* rhombohedral In6AlSb7 (space group R3m), -2% uniaxial strain along [0001]: PBEsol calculated electronic band gap 0.0 eV
* Te2I (space group C2/m): LC-ωPBE calculated electronic band gap 5.3 eV; vs measured: Te2I (phase not stated): band gap 0.69 eV (single crystal, thermal gap from conductivity, electrical conductivity vs temperature)
* NaCl (space group R3m), on the lattice of AgCl: HSE06 calculated electronic band gap 6.6 eV; vs measured: unstrained NaCl (rock salt (B1), Fm-3m): band gap 8.44 eV
* Na2InAlTe4 (space group I-4): DD-PBE0 calculated electronic band gap 2.6 eV
* orthorhombic TaNb7 (space group Immm), on the lattice of TaMo7: HSE06 calculated electronic band gap 0.0 eV
* orthorhombic Hf7SiC2N2 (space group Pmm2): PBEsol calculated electronic band gap 0.0 eV
* Na3SbTe4 (space group C2/m), on the lattice of Ag3SbTe4: HSE06 calculated electronic band gap 0.0 eV
* dolomite CaMgC2O6: GW (G0W0 from PBEsol) calculated electronic band gap 8.3 eV
* tetragonal Ti2Cr (space group I4/mmm), +3% biaxial strain in the (001) plane: LDA calculated electronic band gap 0.0 eV
* C4H6N6O3 (space group C2/c): HSE06+D3(BJ) calculated electronic band gap 3.4 eV
* triclinic Fe4Co6MnPd5 (space group P-1): HSE06 calculated electronic band gap 0.0 eV
* Na2Li2MgZnTe4 (space group Cm), +3.6% uniaxial strain along [010]: PBE0 calculated electronic band gap 2.5 eV
* rhombohedral La2ScAlO6 (space group R-3): HSE12s calculated electronic band gap 6.4 eV
* rhombohedral AsCl3 (space group R-3), at 2 GPa: evGW0@PBEsol calculated electronic band gap 5.7 eV
* tetragonal Ta6HfRu (space group I4/mmm): optB86b-vdW calculated electronic band gap 0.0 eV
* rhombohedral ZnGaAsS (space group R3m), +1.6% biaxial strain in the (0001) plane, other dimensions held: r²SCANh calculated electronic band gap 1.8 eV
* trigonal Mg2PbCl6 (space group P-31m): DD-RSH-CAM calculated electronic band gap 6.4 eV
* trigonal H8TiAs2F6 (space group P-3m1): DD-PBE0 calculated electronic band gap 9.3 eV
* monoclinic C6H11Cl3O2 (space group P2_1/c), at 2 GPa: HSE06+D3 calculated electronic band gap 7.2 eV
* triclinic HgIn2PbI3Cl (space group P1), Cm order with 37% unlike pairs: HSE06 calculated electronic band gap 1.6 eV
* orthorhombic Fr3KBr4 (space group Cmmm): DD-r²SCANH calculated electronic band gap 6.7 eV
* monoclinic Al3Te2Se2 (space group C2/m), +1.5% biaxial strain in the (100) plane, other dimensions held: HSE06 calculated electronic band gap 0.0 eV
* orthorhombic Sn5Pb2Si3 (space group Imm2): r²SCAN calculated electronic band gap 0.0 eV
* GeH3Cl (space group Cmc21), on the lattice of SiH3Cl: LDA calculated electronic band gap 4.4 eV